Computed values

Compound, Space group, Functional, Remark, Result
SnIrS, P21/c, r2SCAN + SOC, "The undoped crystal's own electrons and holes change the coefficient by 10 μV/K or more up to 10¹⁹ per cm³ at 600 K and up to 10¹⁹ at 900 K, and the second set's often at heavier doping and lower temperature too. Those values hang on the gap, and on giving electrons and holes the same relaxation time. r2SCAN usually makes a gap too narrow. HSE06 gives these bands a gap of 0.70 eV", "σ/τ (undoped, best-conducting axis, 300 K) 0.0048 ×10¹⁸ per Ω m s; σ/τ (undoped, best-conducting axis, 600 K) 0.35 ×10¹⁸ per Ω m s; σ/τ (undoped, best-conducting axis, 900 K) 1.9 ×10¹⁸ per Ω m s; σ2/τ (undoped, 300 K) 0.0036 ×10¹⁸ per Ω m s; σ2/τ (undoped, 600 K) 0.22 ×10¹⁸ per Ω m s; σ2/τ (undoped, 900 K) 1.1 ×10¹⁸ per Ω m s"
Tb3WB7, Cmcm, r2SCAN + SOC, "The undoped crystal's own electrons and holes change the coefficient by 10 μV/K or more up to 10²¹ per cm³ at 300 K, up to 10²¹ at 600 K and up to 10²¹ at 900 K, and the second set's often at heavier doping and lower temperature too. Those values, of which some even have their sign reversed, hang on the overlap, and on giving electrons and holes the same relaxation time. r2SCAN can close a real gap. In the DFT code and without spin-orbit coupling, HSE06 gives these bands no gap", intrinsic electrical conductivity in the a direction divided by the relaxation time at 300 K 50 ×10¹⁸ per Ω m s; intrinsic electrical conductivity in the a direction divided by the relaxation time at 600 K 67 ×10¹⁸ per Ω m s; intrinsic electrical conductivity in the a direction divided by the relaxation time at 900 K 84 ×10¹⁸ per Ω m s; intrinsic electrical conductivity in the b direction divided by the relaxation time at 300 K 32 ×10¹⁸ per Ω m s; intrinsic electrical conductivity in the b direction divided by the relaxation time at 600 K 40 ×10¹⁸ per Ω m s; intrinsic electrical conductivity in the b direction divided by the relaxation time at 900 K 45 ×10¹⁸ per Ω m s